When TiSi2O6 [C2] (+1% biaxial strain in the (100) plane, other dimensions held) is calculated with GGA-PBEsol, the nearest-neighbor distance averaged over all atoms is 1.647 Å, the shortest Ti–neighbor distance in the first coordination shell is 1.802 Å and the maximum first-shell bond length around titanium is 1.807 Å. When Sn2Ge3 [Cm] (+2.25% biaxial strain in the (001) plane, other dimensions held) is calculated with r²SCAN, the nearest-neighbor distance averaged over all atoms is 2.569 Å, the shortest Ge–neighbor distance in the first coordination shell is 2.490 Å and the maximum first-shell bond length around germanium is 2.743 Å. When orthorhombic CdGeH3F3 [#47] (on the lattice of CdSnH3F3) is calculated with GGA-PBEsol, the nearest-neighbor distance averaged over all atoms is 1.895 Å and the mean Ge-site bond distance (CN = 6) is 1.911 Å. When hexagonal gallium tantalum carbide (GaTaC2) [#186] (on the lattice of GaVC2) is calculated with GGA-PBEsol, the nearest-neighbor distance averaged over all atoms is 1.956 Å and the mean Ta-site bond distance (CN = 4) is 1.994 Å. We ran GGA-PBEsol on orthorhombic zirconium platinum germanide (ZrPtGe2) [#31] (+3.6% biaxial strain in the (010) plane, other dimensions held) and found that its nearest-neighbor distance averaged over all atoms is 2.637 Å and its shortest Zr–neighbor distance in the first coordination shell is 2.815 Å. When Fe2Si [P63/mmc] (on the lattice of Fe2Ge) is calculated with GGA-PBEsol, the nearest-neighbor distance averaged over all atoms is 2.389 Å and the mean Si-site bond distance (CN = 11) is 2.537 Å. When tetragonal ferrous iodide [#123] (on the lattice of CuI2) is calculated with PBE+D3(BJ), the nearest-neighbor distance averaged over all atoms is 2.593 Å and the mean Fe-site bond distance (CN = 4) is 2.593 Å. We ran GGA-PBE on rhombohedral tellurium(VI) oxide [#167] (remark: doubtful) and found that its nearest-neighbor distance averaged over all atoms is 1.952 Å, its shortest Te–neighbor distance in the first coordination shell is 1.952 Å and its maximum first-shell bond length around tellurium is 1.952 Å. When monoclinic Li-Pt-Pd compound Li2Pt7Pd7 [#5] (+1.5% biaxial strain in the (001) plane, other dimensions held) is calculated with GGA-PBEsol, the nearest-neighbor distance averaged over all atoms is 2.718 Å, the shortest Pd–neighbor distance in the first coordination shell is 2.700 Å and the maximum first-shell bond length around palladium is 2.778 Å. We ran GGA-PBEsol on a nanosheet of Hf4Se4TeS3 and found that its nearest-neighbor distance averaged over all atoms is 2.593 Å, its thickness between the outermost atoms is 3.491 Å, its length of lattice vector a is 7.368 Å and its mean Hf-site bond distance (CN = 6) is 2.633 Å. We ran r²SCAN on A15-type V3Ge (+3% uniaxial strain along [111], other dimensions held) and found that its nearest-neighbor distance averaged over all atoms is 2.464 Å, its shortest V–neighbor distance in the first coordination shell is 2.394 Å and its maximum first-shell bond length around vanadium is 2.996 Å. We ran GGA-PBEsol on TiWO5 [I4mm] (on the lattice of SnWO5) and found that its nearest-neighbor distance averaged over all atoms is 1.884 Å and its mean Ti-site bond distance (CN = 5) is 1.947 Å. When tetragonal CoSbO3 [#99] (+1.6% biaxial strain in the (001) plane, other dimensions held) is calculated with rev-vdW-DF2, the nearest-neighbor distance averaged over all atoms is 1.941 Å, the shortest O–neighbor distance in the first coordination shell is 1.750 Å and the maximum first-shell bond length around oxygen is 2.209 Å. When monoclinic scandium aluminum nitride (ScAl3N4) [#8] (on the lattice of GaAl3N4) is calculated with r²SCAN, the nearest-neighbor distance averaged over all atoms is 1.871 Å and the mean Sc-site bond distance (CN = 4) is 2.005 Å. We ran GGA-PBE on monoclinic palladium nickel silicide (PdNi7Si8) [#6] (+1% biaxial strain in the (010) plane, other dimensions held) and found that its nearest-neighbor distance averaged over all atoms is 2.318 Å, its shortest Si–neighbor distance in the first coordination shell is 2.268 Å and its maximum first-shell bond length around silicon is 2.809 Å. We ran GGA-PBEsol on a nanosheet of tin(IV) sulfide (on the lattice of WS2) and found that its nearest-neighbor distance averaged over all atoms is 2.516 Å, its thickness between the outermost atoms is 3.481 Å and its mean Sn-site bond distance (CN = 6) is 2.516 Å. When trigonal Co-Ag-Cu-Al compound CoAgCu2Al6 [#156] (+2.25% shear strain between [1-100] and [11-20]) is calculated with GGA-PBEsol, the nearest-neighbor distance averaged over all atoms is 2.417 Å, the shortest Al–neighbor distance in the first coordination shell is 2.348 Å and the maximum first-shell bond length around aluminum is 3.098 Å. We ran GGA-PBE on MgZn3O4 [Cm] (-4.5% biaxial strain in the (100) plane, other dimensions held) and found that its nearest-neighbor distance averaged over all atoms is 1.933 Å, its shortest O–neighbor distance in the first coordination shell is 1.915 Å and its maximum first-shell bond length around oxygen is 1.949 Å. We ran GGA-PBEsol on Nb4C3Si [P63/mmc] (+2.4% shear strain between [0001] and [1-100]) and found that its nearest-neighbor distance averaged over all atoms is 2.235 Å, its shortest C–neighbor distance in the first coordination shell is 2.148 Å and its maximum first-shell bond length around carbon is 2.267 Å. When tetragonal barium zirconium niobium oxide (Ba2ZrNbO6) [#123] (-2.4% biaxial strain in the (100) plane, other dimensions held) is calculated with GGA-PBEsol, the nearest-neighbor distance averaged over all atoms is 2.176 Å, the shortest Zr–neighbor distance in the first coordination shell is 2.013 Å and the maximum first-shell bond length around zirconium is 2.062 Å. When monoclinic magnesium tin oxide (Mg3SnO4) [#8] (on the lattice of Mg3ZnO4) is calculated with GGA-PBEsol, the nearest-neighbor distance averaged over all atoms is 1.925 Å and the mean Sn-site bond distance (CN = 5) is 2.234 Å. When hexagonal tantalum disilicide (+3% uniaxial strain along [1-100], other dimensions held) is calculated with r²SCAN, the nearest-neighbor distance averaged over all atoms is 2.576 Å, the shortest Ta–neighbor distance in the first coordination shell is 2.609 Å and the maximum first-shell bond length around tantalum is 2.924 Å. We ran r²SCAN on rhombohedral In2PBi [#160] (on the lattice of In2PSb) and found that its nearest-neighbor distance averaged over all atoms is 2.619 Å and its mean Bi-site bond distance (CN = 4) is 2.812 Å. When trigonal tungsten molybdenum sulfide (WMoS4) [#164] (+1.5% biaxial strain in the (0001) plane, other dimensions held) is calculated with PBE+D3(BJ), the nearest-neighbor distance averaged over all atoms is 2.414 Å, the shortest W–neighbor distance in the first coordination shell is 2.417 Å and the maximum first-shell bond length around tungsten is 2.418 Å.